Calculated properties

rhombohedral barium metasilicate [R3̄m], -0.75% biaxial strain in the (0001) plane
functional: HSE
a: 5.493 Å
c: 19.96 Å
density: 6.114 g/cm³
average nearest-neighbor distance: 1.996 Å
smallest first-neighbour distance of oxygen: 1.784 Å
maximum distance from O to its first-shell neighbors: 1.845 Å
observed: unstrained BaSiO3 (monoclinic): density 4.4 g/cm³